According to DD-RSH-CAM, a N_As center in In3AlAs4 (No. 215) (atomically ordered alloy) has a d_min(N–Al), q = 0 of 1.92 Å and a N displacement from the ideal lattice site, charge state 0 of 0.06 Å.